Simulation summary

| Formula | Symmetry | Case | Method | Remark | Result |
|---|---|---|---|---|---|
| LiLuNiSn | F-43m, #216 | under biaxial strain of +1% in the (001) plane | LDA | - | calculated direct band gap 0.983 eV |
| MgHgZn2Se4 | P3m1, #156 | - | r²SCAN | without LO-TO splitting | highest optical phonon frequency at Γ 312 cm⁻¹ |
| K2LiAlH6 | Fm-3m, #225 | under biaxial strain of +0.8% in the (001) plane | GGA-PBEsol | - | εs 9.2 |
| SiSn | Cm | at 3 GPa | HSE | doubtful | calculated energy band gap 0.26 eV |
| Rb2HfCl2I4 | C2/m, #12 | - | r2SCAN+SOC | doubtful | me* 1.56 m_e |
| Cu2Te2S | C2/m, #12 | under biaxial strain of +1.5% in the (001) plane | HSE | - | calculated energy band gap 0.00 eV |
| TiGeO4 | I-4m2 | - | HSE | without LO-TO splitting | highest optical phonon frequency at Γ 769 cm⁻¹ |
| CaYLiS3 | C2/m, #12 | - | r²SCAN | - | lowest optical-branch frequency at the BZ center (negative for an imaginary mode) 89.56 cm⁻¹; one-third of the trace of the high-frequency dielectric tensor 5.240; static refractive index n(0) averaged over directions 2.289 |
| La3CoSn | Pm-3m, #221 | under biaxial strain of +1.6% in the (111) plane | HISS+SOC | - | V/N 30.1 Å³/atom |
| Ba2Cd6BiSb | Amm2, #38 | - | BLYP | - | mean density of states in a window of roughly ±0.2 eV centred on EF 0.213 states/eV per atom |
| CdHg2Zn3Se6 | Pmm2, #25 | - | GGA-PBEsol | - | V/N 25.3 Å³/atom |
| YZr3N4 | Cmmm, #65 | - | GGA-PBEsol | - | room-temperature resistivity 14.4 μΩ cm |